Computed values

Y4ZrIr2Si (I4/mcm)
functional: PBEsol
density: 7.80 g/cm³
energy above competing phases: 108 meV/atom
states at Fermi level: 0.98 per eV per atom

Ni2Be11 (I-43m)
functional: r²SCAN
density: 3.32 g/cm³
cohesive energy: 4.16 eV/atom
states at Fermi level: 0.097 per eV per atom

NaC6 (Immm)
functional: r²SCAN
density: 2.14 g/cm³
energy above competing phases: 29 meV/atom
cohesive energy: 6.65 eV/atom
states at Fermi level: 0.24 per eV per atom

BaOs4Si4 (I4/m)
functional: r²SCAN
density: 10.75 g/cm³
energy above competing phases: 16 meV/atom
cohesive energy: 6.36 eV/atom
states at Fermi level: 0.43 per eV per atom

COF2 (Cmcm)
functional: rev-vdW-DF2
density: 1.83 g/cm³
energy above competing phases: 132 meV/atom
experiment: COF2 (phase not stated): density = 1.388 g/cm³ (83 K)

Sc4S3 (R-3m)
functional: r²SCAN
density: 3.45 g/cm³
energy above competing phases: 27 meV/atom
cohesive energy: 5.36 eV/atom
states at Fermi level: 0.44 per eV per atom

K3VO4 (Pnma)
functional: r²SCAN+U
density: 2.66 g/cm³
energy above competing phases: -147 meV/atom

Ti10O13N3 (Cm)
functional: r²SCAN
density: 4.34 g/cm³
energy above competing phases: 45 meV/atom
cohesive energy: 6.71 eV/atom
states at Fermi level: 0.20 per eV per atom